Calculated properties

With r2SCAN+rVV10, we obtain for a surface O atom (bonded to 4 Zn; 0.2 Å below the adsorbate-free surface's top heavy atom) beside reacted SiH2I2 (split into H2ISi (on O and Zn) and I (on Zn)) on bare wurtzite ZnO(10-10) (coverage 0.75 per nm²) (remark: other products may be lower) a smallest bonded O–Zn distance of 1.91 angstrom and a longest O–Zn bond length of 2.10 angstrom.